First-principles data

AgPt₇ (R-3m) / mBEEF (remark: doubtful: it includes the strain energy of another functional's geometry) / ΔEf 0.03 eV/atom
Pb₄CGe₃ (P3m1) / r²SCAN+rVV10+SOC (remark: doubtful: it includes the strain energy of another functional's geometry) / ΔEf 0.61 eV/atom
PdNi₂SnIn₆ (Pm) / r2SCAN meta-GGA / ΔEf -0.13 eV/atom
LaAu2ZnSb (P4/nmm) / DFT (PBEsol) / ΔEf -0.60 eV/atom
Pd₂Au₅AgHg (P-1), ordered P-1 structure with 0% unlike-atom pairs / r2SCAN meta-GGA / ΔEf -0.08 eV/atom
Pt₆Se (R-3m) / DFT-LDA (remark: doubtful: it includes the strain energy of another functional's geometry) / ΔEf 0.17 eV/atom
GeSnO3 (R3m) / RPA@r²SCAN / ΔEf -1.48 eV/atom
ordered Hf₀.₇₅Zr₀.₂₅O₂ (R-3m) / DFT-LDA (remark: doubtful: it includes the strain energy of another functional's geometry) / ΔEf -3.98 eV/atom
NaBe4As2P (C2/m) / HSE06 hybrid DFT / ΔEf -0.32 eV/atom
URhSn₅ (P4/mmm) / PET-OMat-S (machine-learned potential) / ΔEf -0.19 eV/atom
beta-zinc molybdate / RPA@r²SCAN / ΔEf -1.88 eV/atom; vs experiment: ZnMoO4 (P-1): formation enthalpy -1139.7 kJ/mol
TaNi (Pnma) / BEEF-vdW / ΔEf -0.16 eV/atom